First-principles data

- Mg8SiSn3, (111) film, about 12 Å thick, with Cd for the outermost Mg: HISS+SOC calculated band gap 0.30 eV
- cubic ZnCoY2 in Fm-3m, (110) facet, 12.0 Å film: HSE06 calculated band gap 0.00 eV
- orthorhombic Hg3SSeTe in Imm2: MS2 calculated band gap 0.00 eV
- tetragonal Cu2V in I4/mmm, (001) facet, 11.3 Å film: HSE06 calculated band gap 0.00 eV